First-principles data

trigonal AlGaN₂ [#156], +2% isotropic strain within the (112̄0) plane | PBE+D3 | strain energy: 10.06 meV per atom | avg. in-plane stress (+ = tension): 7.593 GPa
orthorhombic Ge₂N₂O [#36], ε_biax = +1.6% in the (001) plane, all other strains zero | PET-OMat-S (machine-learned potential) | strain energy: 5.960 meV per atom | avg. in-plane stress (+ = tension): 4.051 GPa
delafossite AlCuO₂ [#166], +0.8% isotropic strain within the (0001) plane | DFT (r2SCAN) | strain energy: 1.099 meV per atom | avg. in-plane stress (+ = tension): 2.896 GPa
orthorhombic NiCo₂Fe₃ [#65], -1.5% uniaxial strain parallel to [010] | MACE-MPA-0 (machine-learned potential) (remark: doubtful: it relaxed to a cell whose proportions differ from the given one's by over 8%) | strain energy: 1.596 meV per atom | uniaxial tensile stress (negative in compression): -2.812 GPa
wurtzite AlN [#186], -1.5% uniaxial strain parallel to [112̄0] | DFT-PBEsol | strain energy: 2.487 meV per atom | uniaxial tensile stress (negative in compression): -4.808 GPa
cubic PdRb₂F₆ [#225], ε_biax = -3% in the (001) plane, all other strains zero | SevenNet-l3i5 (machine-learned potential) | strain energy: 4.086 meV per atom | avg. in-plane stress (+ = tension): -1.282 GPa
IrCoAl2 [P4/mmm], +2.4% uniaxial strain along [001] | CHGNet 0.3.0 (machine-learned potential) | strain energy: 1.139 meV per atom | uniaxial tensile stress (negative in compression): 1.540 GPa
orthorhombic Ru₂LaKO₆ [#38], +3% isotropic strain within the (001) plane | DFT-PBEsol | strain energy: 22.74 meV per atom | avg. in-plane stress (+ = tension): 9.929 GPa
hexagonal WHfN₂ [#187], -1.2% uniaxial strain parallel to [0001] | CHGNet 0.3.0 (machine-learned potential) | strain energy: 1.782 meV per atom | uniaxial tensile stress (negative in compression): -4.056 GPa
vacancy-ordered double perovskite Rb₂TeCl₆, -2.4% isotropic strain within the (001) plane | PET-MAD-S 1.6 (machine-learned potential) | strain energy: 2.821 meV per atom | avg. in-plane stress (+ = tension): -0.669 GPa
orthorhombic Ti₂PbSrO₆ [#25], ε_biax = +2.4% in the (100) plane, all other strains zero | MACE-MPA-0 (machine-learned potential) | strain energy: 8.432 meV per atom | avg. in-plane stress (+ = tension): 3.947 GPa
FeB-type TiSi [Pnma], +2.4% shear strain between [010] and [100] | PET-OMAD-S (machine-learned potential) | strain energy: 3.613 meV per atom | shear stress: 3.339 GPa
monoclinic In₃BAs₄ [#6], +4.5% [010] uniaxial strain, lateral dimensions fixed | PET-OMat-S (machine-learned potential) | strain energy: 12.27 meV per atom | uniaxial tensile stress (negative in compression): 3.378 GPa
orthorhombic Al₂InLa₂Sb [#44], -3% isotropic strain within the (001) plane | DFT (r2SCAN) | strain energy: 16.97 meV per atom | avg. in-plane stress (+ = tension): -3.341 GPa
sphalerite ZnTe, -1.2% isotropic strain within the (001) plane | DFT-PBE | strain energy: 1.775 meV per atom | avg. in-plane stress (+ = tension): -0.748 GPa
orthorhombic Zn₂CdMg₂Te₅ [#44], -0.75% isotropic strain within the (010) plane | DFT (r2SCAN) | strain energy: 0.847 meV per atom | avg. in-plane stress (+ = tension): -0.571 GPa